1. pristine α-Al2O3(0001), W atom (bonded to O and 4 Cl, and to O of the surface) of intact adsorbed WOCl4, adsorbate coverage of 0.73 per nm²: r2SCAN+rVV10 (remark: partly dissociated, with a bond stretched by over 18%; at best metastable, as a reacted form is lower; a bond of the surface opens) length of the W–O bond 1.74 Å, shortest W–Cl bond length 2.27 Å, longest W–Cl bond length 2.77 Å, W–O(surf) bond length 1.81 Å, vertical offset Δz from the highest non-H atom of the pre-adsorption surface 2.5 Å